Calculated properties

According to r2SCAN, BaSrCaReS$_6$ [I-4] (remark: doubtful: it includes the strain energy of another functional's geometry) has a mixing energy relative to Ba$_2$CaReS$_6$ and Sr$_2$CaReS$_6$ in the I4/m structure of -1.396 meV atom⁻¹.